Simulation summary

Bi interstitial in a-Ta₂N, seeded in the largest open-volume sites and relaxed, site-averaged; PBEsol on r2SCAN geometries (remark: not checked against measurements; a learned potential made the glass; the glass settled further at some sites); solution energy (against bulk Bi) 0.78 eV
a-SiO₂, one H2O molecule, energetically preferred site in one glass model, centered 1.93 Å from the nearest atom of the unperturbed network, closest approach H–O at 1.65 Å; rev-vdW-DF2 on r2SCAN+rVV10 geometries (remark: not checked against measurements; a learned potential made the glass); solution energy (from the free gas, negative if bound) -0.38 eV
TiAl (P4/mmm), interstitial N, most stable site, N next to 2 Al and 4 Ti, N taken from N2 gas; r²SCAN (remark: not checked against measurements; run without spin, though r2SCAN would give the crystal moments); solution energy (without zero-point energy) -2.30 eV; solution energy (with zero-point energy) -2.28 eV
ZrN (Fm3̄m), bound F–vacancy pair, with the vacancy on the N site,, F coordinated by 6 Zr, vacancy formation energy included, F from HF releasing H₂, removed N referenced to elemental N; r2SCAN+rVV10 on rescaled r2SCAN geometries (remark: not checked against measurements); solution energy (without zero-point energy) 3.18 eV; solution energy (with zero-point energy from r2SCAN) 3.11 eV
an extra Na atom in amorphous Ta50N32O18, relaxed from the largest voids, mean over sites; PBEsol on r2SCAN geometries (remark: not checked against measurements; a learned potential made the glass; the glass settled further at some sites); solution energy (against bulk Na) -0.84 eV
Ti₂CN (I4₁/amd), point defect Si_C, alloy with an ordered atomic arrangement; RPBE on r2SCAN geometries (remark: not checked against measurements); solution energy (against bulk Si and diamond) 4.21 eV
hydrogenated a-C containing 36 atom % H (C₉₆H₅₄ supercell), one Kr atom, energetically preferred site in one glass model, centered 2.65 Å from the nearest atom of the unperturbed network, closest approach Kr–H at 2.71 Å; rev-vdW-DF2 on r2SCAN+rVV10 geometries (remark: not checked against measurements; the glass is a bond-switching model); solution energy (from the free gas, negative if bound) -0.26 eV
a-GeS₂, one Ar atom, energetically preferred site in one glass model, centered 3.35 Å from the nearest atom of the unperturbed network, closest approach Ar–S at 3.40 Å; r2SCAN+rVV10 (remark: not checked against measurements; a learned potential made the glass); solution energy (from the free gas, negative if bound) -0.19 eV; zero-point correction to the solution energy 0.01 eV